Simulation summary

Crystal & Symmetry & Functional & Result \\
\hline
InLaRh & P$\bar{6}$2m & r2SCAN & formation energy -0.81 eV/atom \\
AlFe$_{6}$Ge & P4/mmm & r2SCAN & formation energy -0.01 eV/atom \\
K3SbS4 & Cmc21 & r2SCAN+rVV10 & formation energy -1.08 eV/atom \\
Bi$_{2}$Br$_{3}$Cs$_{3}$I$_{6}$ & P$\bar{3}$m1 & r2SCAN+rVV10 & volume 43.5 Å³/atom \\
Co$_{4}$FeGa$_{2}$V & R$\bar{3}$m & r2SCAN & density 8.58 g/cm³; energy above competing phases 7 meV/atom; cohesive energy 4.52 eV/atom; states at Fermi level 0.25 per eV per atom \\
(110)-oriented trirutile-type nickel tantalate surface & - & r2SCAN+U+rVV10 & semilocal electron affinity 4.61 eV; semilocal ionisation energy 8.00 eV \\
germanium(IV) sulfide & I$\bar{4}$2d & the study of doping limits (r2SCAN, against HSE06's band edges) & n-type doping limit below the conduction-band bottom 0.52 eV; p-type doping limit above the valence-band top 0.17 eV \\
Ba$_{4}$N$_{4}$Ti & P$\bar{1}$ & r2SCAN & volume 21.2 Å³/atom \\